{"formula": "ordered Hf0.5Zr0.5O2", "sg": "Pc", "case": "Rh_Hf, polar orthorhombic phase, Hf and Zr in alternate (001) planes, charge 0, spin 1/2, about C1 symmetry, nucleus: O with 1 Rh at 1.98 Å, 1 Zr at 2.21 Å and 1 Hf at 2.22 Å, 1.98 Å from the atom with the most spin", "xc": "r2SCAN on HSE06 geometries", "quadrupole coupling eQVzz/h of ¹⁷O [MHz]": -5.46, "net spin on the atom (in its Voronoi cell) [electrons]": 0.116}
{"formula": "A-lanthanum sesquioxide", "case": "Ba_La", "xc": "HSE06", "remark": "r2SCAN misplaces the host's 4f levels; the carriers may be the host's own; a charge may not be stable; the host's gap may be too narrow; not checked against measurements", "transition level above valence band (+2/+1) [eV]": 0.36, "transition level below conduction band (+2/+1) [eV]": 4.88}
{"formula": "Ti2AlC", "sg": "P6_3/mmc", "case": "rhenium diffusion via vacancies, on the Al sublattice, in a pair with one Al vacancy", "xc": "r²SCAN", "remark": "not checked against measurements; activation energies built on it missed their lab check", "migration barrier (within the (001) plane) [eV]": 0.86, "top of the highest hop in which the guest moves (above the lowest guest-vacancy pair) [eV]": 0.86}
{"formula": "Si3Ge:Zn (P-4m2, [Zn] = 7.5×10²⁰ cm⁻³, 6.25% of Ge sites)", "case": "chemically ordered alloy, periodic neutral impurities, r2SCAN lattice of the undoped host, spin-orbit coupling neglected", "xc": "r²SCAN", "remark": "not checked against measurements; the band is ill-defined at some k-points", "band velocity relative to the undoped band's (corrected for the array's band folding, at the Fermi surface)": 0.93, "spectral weight kept by the unfolded band (at the Fermi surface) [%]": 72, "share of the band on Zn (at the Fermi surface) [%]": 9.0, "share of the band on the replaced atom before doping (at the Fermi surface) [%]": 2.1}
{"formula": "Ru2Al3", "sg": "I4/mmm", "case": "antisite disorder, long-range order parameter 0.00, where 1 is ordered and 0 random, begun with parallel moments", "xc": "PBEsol", "remark": "the lattice partly rebuilt itself on relaxing; a cell changed shape, which a film might not allow; relaxed without spin", "typical distance from Ru to the nearest Ru [Å]": 2.70, "typical distance from Ru to the nearest Al [Å]": 2.50, "typical distance from Al to the nearest Al [Å]": 2.63}
{"formula": "hydroxylated anatase TiO2(001) surface (4.7 terminal OH/nm²)", "case": "Cl atom (bonded to Si) of intact adsorbed Si(nPr)Cl3, adsorbate coverage of 0.78 per nm²", "xc": "HSE06 ΔSCF on r2SCAN+rVV10 geometries", "remark": "not checked against measurements; the real surface's full reconstruction is left out", "core-level Cl 2p3/2 binding-energy shift (relative to Cl bonded to Si in gaseous Si(nPr)Cl3) [eV]": -1.26}
{"formula": "N on Si's site with added H near the interface of Si4O5N2 on Si(001)", "case": "2.1 Å into the Si from interface 1", "xc": "HISS", "remark": "one site in one model; includes a wider rearrangement of the stack; the defect moves or rebonds away from this site; its rebonding leaves an atom further out short of a bond; its depth differs with its charge; not checked against measurements", "binding energy (positive if bound) relative to a free H atom (charge -1 before and after) [eV]": 2.07}
{"formula": "bare W(110)", "case": "surface W atom (bonded to 10 W, and to C of the adsorbate; 0.1 Å below the adsorbate-free surface's top heavy atom; one of 2 alike) beside intact adsorbed RuCpEt(CO)2, coverage 0.88 per nm²", "xc": "r2SCAN+rVV10", "shortest bond length W-W [Å]": 2.64, "longest bond length W-W [Å]": 3.30, "bond length W-C (to the adsorbate) [Å]": 2.05}
{"formula": "α-cristobalite SiO2(101) with 4.9 single silanols per nm²", "case": "reaction O-TaCl4* + AlHMe2 → O-TaHCl3* + AlMe2Cl (ligand swap with a co-reactant; following O-H* + TaCl5 → O-TaCl4* + HCl; the grafted Ta is bonded to one O and one OH of the surface), 1.63 nm² cell", "xc": "HSE06-D3(BJ)//r2SCAN+rVV10", "remark": "not checked against measurements; the saddle may be that of another motion", "activation barrier (largest rise from a minimum to a saddle) [eV]": 0.52, "transition-state energy (relative to the separated reactants) [eV]": -0.92, "reverse barrier (from the adsorbed products) [eV]": 0.83, "overall barrier (largest rise from any state to a later one, desorption included) [eV]": 1.32}
{"formula": "sinoite (disilicon dinitride oxide)", "case": "F_O–F_O pair, charge -1, spin 1/2, about Cs symmetry, nucleus: Si with 1 O at 1.64 Å and 3 N at 1.72 to 1.73 Å, 3.03 Å from the atom with the most spin, mean of 2 alike", "xc": "HSE06", "remark": "this charge is never the stable one; the isotropic part lacks core polarization", "isotropic ²⁹Si hyperfine coupling a [MHz]": -28.3, "axial ²⁹Si hyperfine coupling b (A∥ = a + 2b) [MHz]": -1.66}
{"formula": "pristine (110) face of NiAl", "case": "ordered monolayer of the sulfonic acid C18H38O3S (R-SO3H → RSO3* + ½ H2, R = octadecyl)", "xc": "BEEF-vdW on rev-vdW-DF2 geometries", "remark": "not checked against measurements; a small difference, which magnifies errors", "reaction energy per added molecule (on going from 3.46 to 4.33 per nm², negative if favourable) [eV]": -3.8}
{"formula": "amorphous Ga-Zn-O with Ga:Zn = 1:1", "case": "Zn atom (bonded to 4 O; 3.53 Å from the defect) at an O vacancy (charge 0; the missing O was bonded to 1 Ga and 2 Zn; nearest metals Ga at 1.5 Å, Zn at 1.6 Å, Zn at 1.7 Å, Zn at 3.5 Å and Zn at 3.6 Å)", "xc": "LAK on r2SCAN geometries", "remark": "such values missed their lab check; a learned potential made the glass", "quadrupole coupling C_Q of ⁶⁷Zn [MHz]": 29.2}